crystal; case; functional; remark; result
Co at the (11-22)[1-100] symmetric tilt grain boundary of hcp Ru; lowest-energy site, one solute atom per 0.95 nm²; r2SCAN; -; "distance between the cobalt solute and its closest ruthenium neighbor 2.48 Å; Bader charge of solute Co 0.20 e; Hirshfeld magnetic moment of the Co solute 1.65 μB; V_Vor(Co solute) 13.5 Å3"
Co at the coincidence interface of Ru(0001) with two sheets of graphene; most stable site, one solute atom per 0.82 nm², matched at 13:16 surface cells, rotated by 13.9°, graphene strained by -1% and -1%; r2SCAN+rVV10; an idealized interface, with no sites tried inside the graphene; "distance between the cobalt solute and its closest ruthenium neighbor 2.50 Å; distance between the cobalt solute and its closest carbon neighbor 3.03 Å; Bader charge of solute Co 0.24 e; Hirshfeld magnetic moment of the Co solute 1.82 μB; V_Vor(Co solute) 14.4 Å3"